ZrTiS2Se2 in No. 164 by r2SCAN+rVV10 -> formation enthalpy -1.5 eV atom⁻¹
barium cuprate in No. 65, uniaxial strain ε = +0.8% along [010] by BEEF-vdW -> energy relative to the unstrained structure 0.567 meV per atom, uniaxial stress (tension positive) 1.547 GPa